CoGeSb (P2_1/c) was studied in r²SCAN, where its formation energy per atom equals 0.01 eV atom⁻¹.

An As substitutional on Se (As_{Se}) in CdBe3Se4 (Pmn2_1) was studied in the study of a defect (r²SCAN+rVV10, against HSE06's band edges, with one trapped carrier's self-interaction removed), where its formation energy of the defect with the Fermi level at mid-gap, under growth conditions that favour it equals 0.40 eV.

VMo6Se8 (P1) was studied in r²SCAN, where its calculated VBM–CBM gap equals 0.00 eV.

Within r²SCAN+rVV10, Nb2SbSe2 (P2_1/m) is found to have a cell volume per atom of 21.5 Å^3/atom.